Calculated properties

[r2SCAN with semicore states] amorphous InGaZnO4 of low density (5.24 g/cm³), O atom (bonded to 2 In and 1 Ga at 1.79 to 2.11 Å), defect-free, quenched sample 4 (remark: such values missed their lab check; a learned potential made the glass): oxygen-17 quadrupolar coupling C_Q = 5.76 MHz
[DFT (r2SCAN)] two H sitting in one O vacancy of amorphous Ga-Zn oxide having Ga:Zn = 1:2, 7 electron-trapping sites sampled, Fermi level at the CBM (remark: a learned potential made the glass; not checked against measurements): fraction of sites with thermodynamically stable charge state +2 = 71 %, fraction of sites with thermodynamically stable charge state 0 = 29 %
[transition-state theory on rev-vdW-DF2//r2SCAN+rVV10] 2×1-reconstructed clean Si(001) surface at +1.5% biaxial in-plane strain, reaction Si2H6(g) → SiH3* + SiH3* (dissociative adsorption; the two halves go to the two atoms of one dimer) at whichever two nearby dimer atoms give the lowest path (bare Si and bare Si), cell cross-section 2.44 nm² parallel to the surface (remark: r2SCAN+rVV10 missed its lab check on barriers; a lower path may exist): log10[k(800 °C)/s⁻¹], starting from the adsorbed state = 10.0, log10[k(1000 °C)/s⁻¹], starting from the adsorbed state = 10.4
[hybrid DFT (HSE06)] Cr_Zr point defect in suspended monolayer 1T-ZrSe2 (remark: the spin is unsure; may be a broken-symmetry spin state; a carrier spreads over the cell; such sites, shapes and spins missed their lab check): total magnetic moment (spin only) in charge state 0 = 2 μB
[PBEsol on r2SCAN geometries] rhodium metal (#225), (111) CTB (remark: not checked against measurements): fault energy per unit area = 107 mJ/m²
[B2GP-PLYP-D3(BJ)//ωB97X-D3(BJ)] gas-phase dissociative ionization e⁻ + P(vinyl) → P + C2H3⁺ + 2 e⁻ (remark: not checked against measurements): thermodynamic threshold energy at 0 K = 12.12 eV
[r2SCAN on r2SCAN+rVV10 geometries] low-cristobalite SiO2 (101) facet terminated by single silanols at 4.9/nm², O atom (in C8H21HfO4; bonded to C and Hf; one of 3 alike) of reacted Hf(OEt)4 (turned into C8H21HfO4 (with H from the slab, on O)), adsorbed at a surface density of 0.61 × 10¹⁴ per cm² (remark: other products may be lower): net Bader charge of the oxygen atom in the ground state = -1.22 e, q_Bader(O) with the core hole (hole charge included) = -0.70 e, increase in the adsorbate's Bader electron population with the core hole (an overestimate of the charge transfer) = 0.10, difference between the highest and lowest initial-state O 1s shifts of like atoms = 0.29 eV
[RPBE on rescaled rev-vdW-DF2 geometries] single C-for-Al substitution 2.1 Å under the mixed Al–Ni termination of NiAl(110), carbon relaxes away from the ideal site (remark: the same calculation in rev-vdW-DF2 missed its lab check on pure metals; metastable, as a structure with a displaced host atom lies lower; reference state: metastable, as a structure with a displaced host atom lies lower): segregation energy E_seg with respect to the same type of site at a depth of 4.2 Å (negative if this site is favoured) = -0.57 eV
[ωB97X-D3(BJ)] transition state of the gas-phase protolysis Rh(acac)3 + HI → Rh(acac)2I + Hacac, singlet path; Hacac: acetylacetone (enol), acac: acetylacetonate: magnitude of ν_imag = 106 1/cm, total Hirshfeld charge of the reactant 1 fragment = 0.37 e
[optB88-vdW//r2SCAN+rVV10] bare Ru(0001), reaction Hf(NMe2)4 → C8H23HfN4* + H* (by C-H scission; Hf(NMe2)4 = tetrakis(dimethylamido)hafnium) at a full inhibitor layer of (dimethylamino)trimethylsilane (bound by SiMe3(NMe2) → SiC5H14N* + ½ H2; 1.9 per nm²), less one molecule per cell,, 1.57 nm² cell (remark: not checked against measurements; an unconfirmed saddle; the inhibitors move aside, over an unknown barrier): transition-state energy referenced to the reactants at infinite separation = -1.88 eV, inhibitor-induced shift in transition-state energy (inhibited minus uninhibited surface, each at its best site) = 0.85 eV
[PBEsol ΔSCF on HSE06 geometries] La-doped HfO2/SiO2 bilayer on the Si(001) substrate, mean line of the regular O atoms inside the amorphous SiO2 on the channel's lower face in a stack (remark: one small model of the interface; includes this model's interface dipole): O 1s binding energy shift with respect to the average peak position within the amorphous SiO2 on the upper surface of the channel = -0.20 eV
[hybrid DFT (HSE06)] O on B's site in free-standing monolayer h-BN (remark: the same atoms are lower as another defect; depends on the cell's size; a lower bound, as the guest's own compounds aren't counted; not checked against measurements): E^f(q = 0) at the B-rich limit, O chemical potential set by gaseous O2 = 8.03 eV, E^f(q = 0) at the N-rich limit, O chemical potential set by gaseous O2 = 5.36 eV
[hybrid DFT (HSE06)] 4H-silicon carbide, F dopant on a C site adjacent to a vacancy on the Si sublattice, on the hexagonal site of Si and the quasi-cubic site of C, magnetic moment 1 μB at charge -2 and 0 μB at charge -3, metastable configuration at charge -3 (remark: such values missed their lab check): lattice relaxation energy in charge state -2, starting from the relaxed structure of charge state -3 = 0.38 eV, Huang-Rhys parameter for charge state -2, from the relaxed geometry of charge state -3 = 6.0, effective vibrational energy ħΩ of the charge -2 state along the -2/-3 configuration coordinate = 56 meV, lattice relaxation energy in charge state -3, starting from the relaxed structure of charge state -2 = 0.43 eV, Huang-Rhys parameter for charge state -3, from the relaxed geometry of charge state -2 = 6.6, effective vibrational energy ħΩ of the charge -3 state along the -2/-3 configuration coordinate = 59 meV
[hybrid DFT (HSE06)] amorphous SiO2 on an amorphous InGaZnO4 substrate (structural model 2), In atom (bonded to 1 N at 2.12 Å and 5 O at 2.13 to 2.31 Å; bonded to the added N; 1.8 Å into the amorphous InGaZnO4 from the interface) at N on O's site with added H (charge 0; 0.6 Å into the amorphous InGaZnO4 from the interface) in a stack (remark: one small model of the interface): net charge on In from ground-state IAO population analysis = 1.18 e
[r2SCAN+rVV10] B-substituted AlN in the rocksalt structure (B cation-site fraction 12.5%), zero external stress, random alloy modelled by one Al42B6N48 SQS (remark: this method missed its lab check): ΔE relative to wurtzite = 403.7 meV per formula unit
[optB88-vdW on rev-vdW-DF2 geometries] pristine (110) facet of Mo, ordered monolayer of the alkyne C14H26 (R-C≡CH → RCC* + ½ H2, R = dodecyl), packing density 4.09 molecules/nm², 2 per supercell (remark: not checked against measurements; noisy by about 0.05 eV): work function of the bare surface = 4.85 eV
[harmonic transition-state theory on r2SCAN+rVV10//rev-vdW-DF2] reaction AlH2(Cp)* → AlH2* + (Cp)* on Al/Rh-terminated RhAl(110) (remark: the same calculation in rev-vdW-DF2 missed its lab check on barriers): log10 k_fwd (s⁻¹) at 200 °C = 8.9, log10 k_fwd (s⁻¹) at 300 °C = 9.8, log10 k_fwd (s⁻¹) at 400 °C = 10.4, log10 of the reverse rate constant in s⁻¹ at 300 °C, per site at unit coverages = 10.3, log10 of the reaction probability per incident gas molecule at 300 °C = 0.0
[BEEF-vdW on rescaled rev-vdW-DF2 geometries] single Rh-for-Ni substitution 0.5 Å under the mixed Ni–Si termination of NiSi(111), axis convention b < a < c (remark: the same calculation in rev-vdW-DF2 missed its lab check on pure metals): reaction energy for substituting Rh for Ni, consuming solid Rh and forming ferromagnetic solid Ni = -0.41 eV, segregation energy E_seg with respect to the same type of site at a depth of 4.0 Å (negative if this site is favoured) = 0.05 eV
[scalar-relativistic MP2] isolated neutral Ni–Sb diatomic system, pair energy minus the sum of the isolated-atom energies, lowest state found (remark: not checked against measurements; far from CCSD(T), as second order isn't enough): pair potential V(r) at r = 1.5 Å = 12.41 eV, pair potential V(r) at r = 1.6 Å = 6.011 eV, pair potential V(r) at r = 1.8 Å = -0.695 eV
[HSE06 on r2SCAN geometries] amorphous mixed oxide of indium, gallium and zinc in the atomic proportions 3:1:1, O atom (bonded to 3 In and 1 Ga; 3.77 Å from the defect) at interstitial H (charge +1; as a hydroxyl; nearest metals Zn at 2.4 Å, In at 2.6 Å, Ga at 2.7 Å, In at 3.1 Å and In at 3.1 Å) (remark: such values missed their lab check; a learned potential made the glass): oxygen-17 quadrupolar coupling C_Q = 2.82 MHz
[HSE06-D3(BJ) on r2SCAN+rVV10 geometries] a parallel bilayer of CdBr2 on InSe midway between AbbA BcA and AbbA CaB stacking, sites lettered from the bottom, anions in capitals, strained to a common lattice (remark: not checked against measurements): potential step ΔV (upper minus lower vacuum) = 57.4 mV
[HSE06-D3(BJ)//r2SCAN+rVV10] hydroxylated monoclinic ZrO2 (-111) surface with a bridging OH density of 4.5 nm⁻², reaction O-H* + MoCl5 → O-MoCl4* + HCl at a full inhibitor layer of butylphosphonic acid (bound by BuPO3H2 + OH* → PC4H10O3* + H2O; 4.5 per nm²), less one molecule per cell,, cell footprint 1.33 nm² (remark: not checked against measurements; an unconfirmed saddle; the reference layer relaxed to a lower form): transition-state energy referenced to the reactants at infinite separation = 0.57 eV, E_a from the adsorbed state = 1.41 eV, inhibitor-induced shift in transition-state energy (inhibited minus uninhibited surface, each at its best site) = 3.01 eV
[PBE0-D3(BJ)//ωB97X-D3(BJ)] loss of one Ir atom from Ir(PF3) to give PF3 in the gas phase (remark: not checked against measurements; includes a large, rough spin-orbit shift): BDE(0 K) = 2.57 eV
[r2SCAN-D4//ωB97X-D3(BJ)] dissociative attachment process e + SbF2Cl → Cl + SbF2⁻ in the gas phase (remark: not checked against measurements): thermodynamic threshold energy at 0 K = 2.39 eV